Computed values

crystal & space group & case & theory & remark & result \\
\hline
zinc-blende indium monophosphide & - & $\mathrm{Mg_{In}}$-$\mathrm{P_{In}}$ complex, charge +1, Cs symmetry, local vibrational mode: the 8th highest of 12 found about its light atoms, in a phonon gap & r²SCAN & its lab check passed, but had no case like this; further local modes may be missing & vibrational frequency in the harmonic approximation 209 1/cm; harmonic wavenumber ν̃ of the ²⁶Mg-labelled defect (²⁶Mg replacing ²⁴Mg) 207 1/cm \\
wurtzite cadmium(II) selenide & - & point defect $\mathrm{Sr_{Cd}}$ & DD-RSH-CAM & a further charge may be stable & only stable charge state 0.00 e \\
α-cristobalite SiO2(101) with 4.9 single silanols per nm² & - & reaction O-VO(OiPr)2* → O-VO(OH)(OiPr)* + MeCH=CH2 (alkene elimination; following O-H* + VO(OiPr)3 → O-VO(OiPr)2* + iPrOH; the grafted V is bonded to one O of the surface), 1.63 nm² cell & rev-vdW-DF2//r2SCAN+rVV10 & not checked against measurements & ΔE to the non-interacting products (reaction energy) 1.19 eV; reaction energy to infinitely separated products (best site among those sampled) 0.95 eV; reaction energy to the adsorbed products, before desorption 0.72 eV; desorption energy of the gaseous product 0.47 eV \\
rutile TiO2 & P42/mnm & Co on Ti's site, charge -1, spin 2, about D2h symmetry, nucleus: Ti with 6 O at 1.94 to 1.99 Å, 3.55 Å from the atom with the most spin, mean of 4 alike & DD-PBE0 on HSE06 geometries & not checked against measurements; the ground state is unsure & ⁴⁷Ti QCC -18.8 MHz \\
amorphous 2:1:2 indium-gallium-zinc oxide & - & O atom (of a hydroxyl; neighbours Zn at 1.94 Å (which has 4 O), In at 2.06 Å (5 O); H at 0.987 Å; 0.99 Å from the defect) at interstitial H (charge +1; as a hydroxyl; nearest metals Zn at 2.5 Å, In at 2.7 Å, Zn at 2.7 Å, In at 2.8 Å and In at 3.5 Å) & r²SCAN & such values missed their lab check; a learned potential made the glass; includes a lasting rearrangement of the glass & NQCC C_Q for ¹⁷O 6.85 MHz; EFG asymmetry parameter η 0.62 \\
wurtzite gallium mononitride & P6$_3$mc & $\mathrm{Mn_{Ga}}$-$\mathrm{Vac_{N}}$ complex, charge -1, spin 2, about C1 symmetry, nucleus: Ga with 3 N at 1.95 to 1.98 Å, 2.83 Å from the atom with the most spin & DD-PBE0 on HSE06 geometries & may be spin-contaminated; the isotropic part lacks core polarization & gallium-69 contact hyperfine constant -59.9 MHz; Ga-69 dipolar hyperfine constant A$_{dip}$ (A∥ = A$_{iso}$ + 2A_dip) -2.83 MHz \\
amorphous 1:4:1 indium-gallium-zinc oxide & - & O atom (bonded to 2 In and 1 Ga; 2.75 Å from the defect) at an O vacancy (charge 0; the missing O was bonded to 3 Ga; nearest metals Ga at 1.2 Å, Ga at 1.7 Å, Ga at 3.0 Å, Zn at 3.1 Å and Ga at 3.5 Å) & HSE06 on r2SCAN geometries & such values missed their lab check; a learned potential made the glass & NQCC C_Q for ¹⁷O 5.84 MHz \\
*CHCHCH → *CHCHC + *H on Mo$_5$Si$_3$(110) (Si-terminated) & - & - & harmonic transition-state theory on RPBE//rev-vdW-DF2 & the barrier may be too low, as DFT didn't follow the whole path; the barrier may be far too high, as the path may not begin at the reactant's lowest pose & decadic logarithm of the forward rate coefficient in s⁻¹ at 200 °C 2.6; decadic logarithm of the forward rate coefficient in s⁻¹ at 300 °C 4.5; decadic logarithm of the forward rate coefficient in s⁻¹ at 400 °C 5.8; log10 of the reverse rate constant in s⁻¹ at 300 °C, per site at unit coverages 5.4 \\
cubic Y2O3 & Ia-3 & Zr on Y's site, charge 0, spin 1/2, on the Y site with 6 O at a mean 2.28 Å, about C3 symmetry, nucleus: O with 4 Y at 2.24 to 2.31 Å, 4.09 Å from the atom with the most spin, mean of 3 alike & PBEsol on HSE06 geometries & - & ¹⁷O A$_{iso}$ -8.59 MHz; axial component of the ¹⁷O hyperfine tensor, (A∥ − A$_{iso}$)/2 -1.78 MHz; ¹⁷O nuclear quadrupole coupling e²Qq/h -0.80 MHz; Voronoi spin population of the atom 0.037 electrons \\
MoSi$_2$ (moly disilicide) & I4/mmm & unsupported (110) film with a thickness of 2.27 nm, made, 10-layer slab at 300 K, current in the [1$\bar{1}$$\bar{1}$] direction & RPBE on rescaled r2SCAN geometries & not checked against measurements & ballistic Landauer conductance per width 7.52 G₀/nm; conductance per unit cross-section in the ballistic limit 0.255 ×10¹⁵ S/m²; ballistic conductance per area normalized to the bulk value 1.76; relative conductivity σ/σ$_{bulk}$ (constant-τ approximation, same τ for both) 1.05 \\
O vacancy close to the GaN(0001)/Al$_2$SiO$_5$ interface & - & z = 0.8 Å into the a-Al$_2$SiO$_5$ from interface 1, GaN Ga face (0001) against amorphous Al$_2$SiO$_5$, coordinated by 2 Al and 1 Ga & HISS & one site in one model; a lower structure may be missing; the same calculation in HSE06 missed its lab check & U_eff = E(q+1) + E(q−1) − 2E(q) at q = +1 0.34 eV \\
amorphous 3:2:1 indium-gallium-zinc oxide & - & O atom (bonded to 2 In and 1 Ga; 3.28 Å from the defect) at an O vacancy (charge +2; the missing O was bonded to 2 In, 1 Ga and 1 Zn; nearest metals In at 2.5 Å, Zn at 2.5 Å, In at 2.6 Å, Ga at 3.1 Å and Ga at 3.1 Å) & r²SCAN & not checked against measurements; a learned potential made the glass; without the cell's charged background, about 0.2 eV higher per unit of positive charge; with the core hole its sign may differ & O 1s BE shift (initial state only) vs. mean O BE of the defect-free film -0.36 eV; O 1s binding energy shift in the initial-state approximation, relative to the same atom without the defect -0.32 eV \\
aqueous complex-formation reaction Zn(C$_5$H$_7$O$_2$)(H$_2$O)$_4$⁺ + C$_5$H$_7$O$_2$⁻ = Zn(C$_5$H$_7$O$_2$)$_2$(H$_2$O)$_2$⁰ + 2 H$_2$O & - & ligand, in any protonation state: acetylacetonate & ωB97M-V/C-PCM//B3LYP-D4 with no outer waters & the same calculation in ωB97M-V/SMD missed its lab check & common logarithm of the equilibrium binding constant at 25 °C 14.4 \\
gallium zinc oxide (amorphous, 1 Ga per 2 Zn) & - & O atom (bonded to 1 Ga and 2 Zn; 2.77 Å from the defect) at interstitial H (charge -1; as a hydroxyl; nearest metals Ga at 2.5 Å, Zn at 2.6 Å, Ga at 2.7 Å, Zn at 2.7 Å and Zn at 2.7 Å) & r²SCAN & such values missed their lab check; a learned potential made the glass; metals trap two of the electrons, and in HSE06 such forms are almost never as stable as charge +1 & NQCC C_Q for ¹⁷O 4.04 MHz; EFG asymmetry parameter η 0.39 \\
the aqueous cleavage of the Si-O bond of Si(OH)2F-OSi(OH)3 (a cluster model of SiO2) by HF & - & 1 further explicit water, etchant at 1 mol/L, an alternative to the lowest path found, associative path & LC-ωPBE-D3(BJ)/SMD//B3LYP-D4 & this method missed its lab check & free energy of activation ΔG$_{act}$ (25 °C, max. rise from reactants or any prior minimum) 61.1 kJ/mol \\
MgCl2(10-14) & - & ligand transfer Cl* + Si(CH3)3(NMe2) → NMe2* + SiCl(CH3)3, which hands NMe2 to a top Mg atom (originally bonded to 5 Cl), 1.56 nm² cell & ωB97M-V//r2SCAN+rVV10 & r2SCAN+rVV10 missed its lab check on barriers & activation energy from the adsorbed state 2.41 eV; relative energy of the transition state, with the separated reactants as zero 1.23 eV; reverse barrier from the adsorbed products 0.19 eV \\
gaseous CaH2 & - & name: calcium dihydride & binary-encounter-Bethe (BEB) theory on G0W0 levels//ωB97X-D3(BJ) & this method missed its lab check & peak electron-impact total ionization cross section (TICS) 6.11 Å² \\
Si dangling bond (backed by two O and one Si) with added S near the interface of SiO2 on Si(110) & - & 1.4 Å deep in a-SiO$_2$, measured from interface 1 & r²SCAN & one site in one model; a metastable level in HSE06; a lower structure may be missing; the passivant also bonds to other atoms; the same calculation in HSE06 missed its lab check & defect level (+1/0) above E$_V$ of silicon 0.05 eV \\
ZrSi$_2$ (zirconium disilicide) & Cmcm & bound Cl–vacancy pair, with the vacancy on the Zr site,, Cl coordinated by 3 Zr and 7 Si, host Si displaced from the lattice sites & PBEsol on rescaled r2SCAN geometries & not checked against measurements & binding energy of interstitial chlorine to the vacancy excluding ZPE (positive for attraction) 2.28 eV; Cl–vacancy binding energy (relative to interstitial Cl, positive for attraction, with r2SCAN ZPE correction) 2.29 eV \\
Al$_7$BN$_8$ & Cm & point defect $\mathrm{Ag_{i}}$, atomically ordered alloy, growth limit most favourable to defect formation, silver chemical potential of 0 eV measured from the element & r2SCAN with HSE06 band edges & a lower state may be missing; not checked against measurements & E$_{form}$ at the VBM (q = +2) 1.80 eV; E$_{form}$ at the VBM (q = +1) 2.21 eV; E$_{form}$ at the VBM (q = 0) 5.83 eV; E$_{form}$ at the VBM (q = -1) 10.03 eV; formation energy (E$_F$ = E$_g$/2) 4.75 eV \\
surface reaction Ir(CH$_2$CHCH$_2$)$_3$_ads → Ir(CH$_2$CHCH$_2$)$_2$(CH$_2$CCH$_2$)_ads + H_ads on Ir(111) with 1.9 × 10¹⁴ cm⁻² of preadsorbed CH$_2$CHCH$_2$ & - & periodic surface cell of 1.61 square nanometres & r2SCAN+rVV10//rev-vdW-DF2 & the same calculation in rev-vdW-DF2 missed its lab check on clean surfaces' barriers; it binds differently on the clean surface & E$_{TS}$(covered) − E$_{TS}$(clean), both relative to the gas phase 0.28 eV \\
hexagonal lanthanum sesquioxide & P$\bar{3}$m1 & $\mathrm{Si_{La}}$-$\mathrm{Vac_{La}}$ complex, charge -1, spin 1/2, about C1 symmetry, nucleus: O with 1 O at 2.40 Å and 4 La at 2.48 to 3.04 Å, with the most spin & HSE06 & this charge is never the stable one & smallest-magnitude principal value of the ¹⁷O hyperfine tensor 69.1 MHz; principal component of A(¹⁷O) with the second-largest magnitude 69.8 MHz; principal component of A(¹⁷O) with the largest absolute value -266 MHz; core-polarization contribution to the ¹⁷O isotropic hyperfine coupling constant 96.9 MHz \\
TaC (tantalum(IV) carbide) & Fm$\bar{3}$m & bound S–vacancy pair, with the vacancy on the C site,, S with 6 Ta and 12 C neighbors & PBEsol on rescaled r2SCAN geometries & not checked against measurements; the small cell strains the interstitial, raising its energy & binding energy of interstitial sulfur to the vacancy excluding ZPE (positive for attraction) 5.84 eV; S–vacancy binding energy (relative to interstitial S, positive for attraction, with r2SCAN ZPE correction) 5.84 eV \\
ordered Hf$_{0.5}$Zr$_{0.5}$O$_2$ & Pc & point defect $\mathrm{O_{i}}$, total magnetization (μB): 1 for q = -1, 0 for q = -2 & HISS & one charge is never the lowest (negative U) & generalised configuration coordinate offset ΔQ between the -1 and -2 charge states 3.42 amu^½ Å; peak atomic displacement for the -1/-2 charge-state pair 0.30 Å \\